According to GGA-PBE, tetragonal CuAgTi2 in P4mm has an elastic Debye temperature of 370.0 K. According to GW (G0W0@PBE), antifluorite Na2S in Fm-3m (+0.8% biaxial strain in the (001) plane) has a computed smallest direct gap of 4.104 eV. At the PBE+SOC level, hexagonal LiBr (lithium bromide) in P63/mmc (-3% equibiaxial strain in (10-10), other strain components zero) shows an energy relative to the unstrained cell of 7.949 meV/atom and a mean in-plane stress, positive in tension of -2.192 GPa. At the GGA-PBEsol level, orthorhombic YNa2S2F in Cmmm shows a bulk modulus of 54 GPa.